Simulation summary

Compound, System, Functional, "d(C_ads–Rh_surf), shortest [angstrom]", "d(H_ads–Rh_surf), shortest [angstrom]", Longest carbon-hydrogen bond length in the adsorbate [angstrom]
CH2/Rh(111) with 1.9 acac nm⁻² preadsorbed, "1.57 nm² cell, acac: acetylacetonate", rev-vdW-DF2, 2.01, 1.89, 1.17